First-principles data

With optB88-vdW, we obtain for GaAlNAs (P3m1) a density of states within about 0.2 eV of the Fermi level of 0.102 states/eV per atom.
With revTPSS, we obtain for SrCaHfAlO6 (F-43m) (-4.5% biaxial strain in the (001) plane) a density of states within about 0.2 eV of the Fermi level of 0.410 states/eV per atom.
Calculations on Co3Cu (I4/mmm) (-0.8% biaxial strain in the (110) plane) with PBEsol yield a density of states within about 0.2 eV of the Fermi level of 1.252 states/eV per atom, a mean Fermi velocity of 2.477 10⁵ m/s, a spin polarisation near the Fermi level of -74.04 %, a largest spin moment on one atom of 1.714 μB, an energy relative to the unstrained cell of 1.894 meV/atom and a mean in-plane stress, positive in tension of -3.163 GPa.
With PBEsol, we obtain for Se (C2/m) (remark: doubtful: the k-mesh, or the interpolation on it, may be too coarse) a density of states within about 0.2 eV of the Fermi level of 0.163 states/eV per atom and a mean Fermi velocity of 6.225 10⁵ m/s.